First-principles data

At the r2SCAN+rVV10 level, the reaction HfCp2Cl2 → C10H9Cl2Hf* + H* (by C-H scission; HfCp2Cl2 = dichlorobis(cyclopentadienyl)hafnium) at a full inhibitor layer of aniline (bound by aniline → C6H6N* + ½ H2; 2.7 per nm²), less one molecule per cell, on bare W(110) surface (1.48 nm² cell) shows a reacting C-H distance at the transition state of 1.36 Å, a reacting H-W distance at the transition state of 1.84 Å and a reacting C-W distance at the transition state of 2.28 Å. At the r2SCAN+rVV10 level, the reaction Ru(EtCp)2 → C14H17Ru* + H* (by C-H scission; Ru(EtCp)2 = bis(ethylcyclopentadienyl)ruthenium) at a full inhibitor layer of p-toluidine (bound by toluidine → C7H8N* + ½ H2; 1.9 per nm²), less one molecule per cell, on bare Ru(0001) surface (1.57 nm² cell) shows a reacting C-H distance at the transition state of 1.53 Å, a reacting H-Ru distance at the transition state of 1.73 Å and a reacting C-Ru distance at the transition state of 2.10 Å.